Computed values

When Sn2GeSiO8 (Cmm2) (uniaxial [001] strain of -3%) is calculated with DFT-PBEsol, the energy relative to the unstrained cell is 12.56 meV/atom and the uniaxial stress, positive in tension is -13.07 GPa.